First-principles data

rhombohedral Bi6O12Os (R-3, no. 148); DFT (r2SCAN); calculated energy gap: 0.00 eV
tetragonal F2InOW (P4/mmm, no. 123); r2SCAN+U; band gap pressure coefficient: -8.6 meV/GPa; calculated V(dE_g/dV): 0.97 eV; calculated aV (lowest direct gap): 1.50 eV; slope of ln(magnetic moment) vs. ln(volume): 0.23; inverse volume compressibility: 112 GPa
rhombohedral InNi9Sc2 (R-3m, no. 166); DFT (r2SCAN); mean Bader charge on scandium atoms: 1.55 e; mean Bader charge on nickel atoms: -0.41 e; mean Bader charge on indium atoms: 0.61 e
rhombohedral In12Mg6Sn (R-3m, no. 166); DFT (r2SCAN); main component Vzz of the EFG tensor at Mg: -0.64 ×10²¹ V/m²; asymmetry parameter of the electric field gradient at Mg: 0.19; magnitude of the Mg quadrupole coupling constant: 3.10 MHz; highest pure quadrupole resonance frequency of magnesium: 0.923 MHz; main component Vzz of the EFG tensor at Sn: -11.7 ×10²¹ V/m²; asymmetry parameter of the electric field gradient at Sn: 0.00
monoclinic PtSnTe4 (P2/m, no. 10); r2SCAN+rVV10; bare plasma frequency ωpl: 2.40 eV; RMS Fermi velocity: 5.21 ×10⁵ m/s; ρ0λ product: 48.0 ×10⁻¹⁶ Ω m²; minimum plasma frequency: 2.13 eV; maximum Drude plasma frequency: 2.72 eV; best-axis ρλ: 37.8 ×10⁻¹⁶ Ω m²
orthorhombic InIr2Y2 (Immm, no. 71); DFT (r2SCAN); mean Bader charge on yttrium atoms: 1.70 e; mean Bader charge on iridium atoms: -1.72 e; mean Bader charge on indium atoms: 0.04 e
orthorhombic IrNbPtV (Pmmm, no. 47); DFT (r2SCAN); heat of formation: -0.63 eV atom⁻¹
rhombohedral N2O6Zn (R-3, no. 148); r2SCAN shifted to the HSE06 gap; energy at which direct absorption first reaches 1 per micrometre: 5.50 eV; calculated onset–gap separation (E_onset − E_gap): 0.16 eV; energy at which direct absorption first reaches 10 per micrometre: 6.54 eV; linear absorption coefficient (direct transitions, 589 nm): 0.00 per μm; theoretical maximum power conversion efficiency of a 0.5 μm thick solar cell from direct absorption: 0.0 %
monoclinic Cl6Rb3Tl (P21/c, no. 14); r2SCAN+rVV10; C11: 33.7 GPa; C12: 16.1 GPa; C13: 12.9 GPa; C22: 28.2 GPa; C23: 12.2 GPa; C33: 29.2 GPa
CaMg6Al (Amm2); DFT (r2SCAN); mean Bader atomic volume of calcium: 15.6 Å³; mean Bader atomic volume of magnesium: 20.3 Å³; mean Bader atomic volume of aluminum: 50.3 Å³
Pt9GaSn2 (P4/mmm); DFT (r2SCAN); bulk elastic modulus: 228 GPa
orthorhombic Nb2O7U (Cmcm, no. 63); r2SCAN+U; heat of formation: -3.21 eV atom⁻¹
tetragonal Ag5MgY4 (P4/mmm, no. 123); DFT (r2SCAN) (remark: metallic, and in good metals electrons carry most of the heat); ratio of bulk modulus to shear modulus: 2.51; longitudinal speed of sound: 4.01 km/s; vt: 2.04 km/s; average sound speed v_avg: 2.29 km/s; Debye characteristic temperature: 240 K; amorphous limit of the lattice thermal conductivity: 0.56 W/m-K
tetragonal Al2FeRh (I4/mmm, no. 139); DFT (r2SCAN); total magnetic moment per atom: 0.00 μB/atom
orthorhombic In4Pd4Sc3 (Immm, no. 71); DFT (r2SCAN); g(EF): 0.43 per eV per atom
Sr3ScHf2O9 (P-3m1); hybrid DFT (HSE06); calculated Eg (one spin channel): 5.94 eV